First-principles data

## atomic H adsorbed on fluorinated MgO(111), with 13.1 bridging F per nm², coverage 1.09 per nm²
r2SCAN+rVV10 results
shortest nonbonded distance from H of the adsorbed species to Mg of the substrate surface: 3.28 Å